Calculated properties

Calculations on LiTaO₃ (space group R3c), 180° domain boundary on (10-10) (X domain wall under a biaxial strain of -1% normal to the polar axis) with DFT (PBEsol) (remark: not checked against measurements) yield a wall energy of 84.1 mJ/m², a barrier for the whole wall to move one step of 15.4 mJ/m² and a change in polarization across the wall of 122.2 μC/cm². With r2SCAN+rVV10, we obtain for the 180° ferroelectric domain wall parallel to (110) in the polar orthorhombic (Pca2_1) phase of ZrO₂ (with the tetragonal pattern kept and the polar layers in register) (remark: not checked against measurements) a wall energy of 285.9 mJ/m², a barrier for the whole wall to move one step (with oxygen crossing the cation plane) of 687.0 mJ/m², a change in polarization across the wall (with oxygen crossing the cation plane) of 132.8 μC/cm² and an expansion across the wall of 2 pm. Calculations on the 180° domain wall on (010) in polar orthorhombic (Pca21) HfO2 (with the tetragonal pattern reversed and the polar layers in register, which is locally Pbca, strained across the polar axis by 0% along a and +3% along b) with DFT (r2SCAN) (remark: not checked against measurements) yield a wall energy of 0.0 mJ/m², a barrier for the whole wall to move one step (with oxygen staying in its cation tetrahedron) of 580.1 mJ/m² and a change in polarization across the wall (with oxygen staying in its cation tetrahedron) of 95.7 μC/cm². With r2SCAN+rVV10, we obtain for the 180° domain wall on the (10-10) plane in wurtzite ZnO (zigzag inversion domain boundary of IDB* type, (0001) biaxial strain of +5%) (remark: not checked against measurements) a wall energy of 113.7 mJ/m², a barrier for the whole wall to move one step of 84.3 mJ/m², a field that removes the barrier for the whole wall to move at 0 K of 7.3 MV/cm and a change in polarization across the wall of 122.4 μC/cm². Calculations on the 180° domain wall on the (21-30) plane in wurtzite GaN (IDB* structure, kink-kink separation 2.5 cells, kink-mediated wall motion using the existing kinks, ε_biax = +1% (⊥ polar axis)) with LDA on r2SCAN+rVV10 geometries (remark: not checked against measurements) yield a wall energy of 373 mJ/m² and a barrier for the whole wall to move one step of 197.2 mJ/m². With DFT (PBEsol), we obtain for the 180° domain wall on (010) in polar orthorhombic (Pca21) Hf0.5Zr0.5O2 (with the tetragonal pattern kept and the polar layers in register, cations ordered in planes that alternate along b) (remark: not checked against measurements) a wall energy of 351.6 mJ/m², a barrier for the whole wall to move one step (with oxygen staying in its cation tetrahedron) of 46.9 mJ/m² and a change in polarization across the wall (with oxygen staying in its cation tetrahedron) of 109.1 μC/cm². Calculations on the 180° domain wall on the (31-40) plane in wurtzite AlN (IDB*, kink density 1 per 3.5 cells, wall displacement via kink migration) with r2SCAN+rVV10 (remark: not checked against measurements) yield a wall energy of 285.8 mJ/m², a barrier for the whole wall to move one step of 147.5 mJ/m², a field that removes the barrier for the whole wall to move at 0 K of 27 MV/cm and a change in polarization across the wall of 269.7 μC/cm². Calculations on the 180° domain wall on the (21-30) plane in wurtzite GaP (IDB* structure, kink-kink separation 2.5 cells, kink-mediated wall motion using the existing kinks, ε_biax = +3% (⊥ polar axis)) with DFT (r2SCAN) (remark: not checked against measurements) yield a wall energy of 226.4 mJ/m², a barrier for the whole wall to move one step of 172.5 mJ/m² and a change in polarization across the wall of 178.7 μC/cm². Calculations on the 180° domain wall on the (11-20) plane in wurtzite ZnS (armchair inversion domain wall, biaxial strain of -2% normal to the polar axis) with r2SCAN+rVV10 (remark: not checked against measurements) yield a wall energy of 235.9 mJ/m², a barrier for the whole wall to move one step of 155.0 mJ/m², a field that removes the barrier for the whole wall to move at 0 K of 25 MV/cm and a change in polarization across the wall of 136.1 μC/cm². With LDA on r2SCAN+rVV10 geometries, we obtain for the 180° domain wall on the (10-10) plane in wurtzite BN (IDB*-type zigzag inversion domain boundary) (remark: not checked against measurements) a wall energy of 874.9 mJ/m². Calculations on the 180° domain wall on the (11-20) plane in wurtzite AgI (armchair polarity inversion boundary) with HSE06 on r2SCAN+rVV10 geometries (remark: not checked against measurements; a lower form on the path isn't counted) yield a wall energy of 81.8 mJ/m² and a barrier for the whole wall to move one step of 35.9 mJ/m². Calculations on the 180° domain wall on the (10-10) plane in wurtzite BeO (zigzag inversion domain boundary of IDB* type, (0001) biaxial strain of -4%) with DFT (r2SCAN) (remark: not checked against measurements) yield a wall energy of 252.7 mJ/m², a barrier for the whole wall to move one step of 664.4 mJ/m² and a change in polarization across the wall of 274.1 μC/cm².